First-principles data

formula & space group & case & theory & result \\
\hline
Pt3Se4 & R-3m & - & r²SCAN & transport spin polarization (negative if minority spins dominate) 0.00 %; lowest Drude plasma frequency in any crystal direction 2.72 eV; maximum directional plasma frequency ω_p,max 4.51 eV; bulk resistivity times mean free path, ρ_0λ 19.8 10⁻¹⁶ Ω m²; ρ × λ (best axis) 15.7 10⁻¹⁶ Ω m²; worst-axis ρλ product 41.6 10⁻¹⁶ Ω m² \\
CuCd2InS4 & I-4 & - & r2SCAN+rVV10 & ΔE_f -0.70 eV atom⁻¹ \\
In₃AsS₂ & Immm, No. 71 & - & G0W0@r2SCAN & hot-electron lifetime at 2 eV (G0W0) 7.7 fs; G0W0 electron inelastic mean free path at 2 eV 5.7 nm; G0W0 electron inelastic mean free path at 5 eV 1.8 nm; G0W0 hole lifetime at 2 eV 14.7 fs; inelastic scattering length of holes at 2 eV in the G0W0 approximation 6.7 nm \\
Pb2GaSbO6 & R3 & - & Meep, on r2SCAN with the gap of HSE06 & wire-grid polarizer extinction ratio at 193 nm 27.5 dB; wire-grid polarizer transmittance at 193 nm 29 % \\
V2BrClF4 & P2/m & temperature: 300 & HSE06+D3 & four-phonon scattering fraction for heat-carrying phonons at 300 K (BTE, HSE06) 11.3 %; HSE06 BTE mean free path Λ_50 at 50% thermal conductivity accumulation at 300 K 14.4 nm \\
Re3CoOs & Amm2 & - & r²SCAN & ΔE_f 0.00 eV atom⁻¹ \\
SnReO3 & R-3 & temperature: 300 & HSE06+D3 & phonon thermal conductivity along c at 300 K from Boltzmann transport calculations with the HSE06 hybrid functional 4.50 W/mK \\
VTiZn₃N₅ & P2₁, No. 4 & - & Meep, on r2SCAN with the gap of HSE06 & wire-grid polarizer extinction ratio at 248 nm 42.1 dB; wire-grid polarizer transmittance at 248 nm 37 % \\
CuGaS2 & Pna21 & (100) surface & r²SCAN & surface formation energy 0.55 J/m² \\
Al₂MgTe₄ & Pmm2, No. 25 & - & r2SCAN+rVV10 & theoretical density 4.32 g/cc; formation energy ΔE_cp relative to the most competing phases 58 meV/atom; E_coh per atom 3.39 eV atom⁻¹ \\
Nb₂Zr₂C₃Cl₂ & P3̄m1, No. 164 & - & r2SCAN+rVV10 & ΔE_f -1.23 eV atom⁻¹ \\
Sc₅Y₁₀TlK₁₄S₃₀ & C2/m, No. 12 & - & r²SCAN & theoretical density 3.14 g/cc; formation energy ΔE_cp relative to the most competing phases 8 meV/atom; E_coh per atom 4.83 eV atom⁻¹ \\
Rh₃Pt₃Co₄Mg₃Cu₁₃O₂₆ & R3, No. 146 & temperature: 300, grain: 50 & r2SCAN+U & κ_ph ∥ c (300 K, BTE, r2SCAN with Hubbard U) 31.13 W/mK; fraction of bulk lattice thermal conductivity retained at a grain size of 50 nm (300 K, r2SCAN+U) 23 % \\
Ir3PtGe4 & Pm & - & r²SCAN & average volume per atom 15.8 Å^3/atom \\
scheelite-type MoCaO₄(101) & - & - & r²SCAN & surface formation energy 0.67 J/m² \\
Cr₄O₅S & P321, No. 150 & - & r2SCAN+U & ΔE_f -2.01 eV atom⁻¹ \\